Calculated properties

| formula | symmetry | theory | result |
|---|---|---|---|
| CrTiO₃(OH) | Pmc2₁ | r2SCAN+U | hole mass (along c) 1.8 m_e; hole mass (along b) 3.8 m_e; hole mass (along a) 6.4 m_e |
| Ta₂O₅ (tantalum pentoxide) | Pbam | r²SCAN | hole mass (along c) 3.2 m_e; hole mass (along b) 5.5 m_e; hole mass (along a) 27 m_e |
| ordered W₀.₅Mo₀.₅Se₂ | P3̄m1 | r2SCAN+rVV10 | hole mass (in the ab plane) 0.82 m_e; hole mass (along c) 7.1 m_e |
| CaGa2MoO6 | C2/c | r2SCAN+U | hole mass (at 3° from c) 2.1 m_e; hole mass (along b) 18 m_e; hole mass (at 3° from the normal to the bc plane) 19 m_e |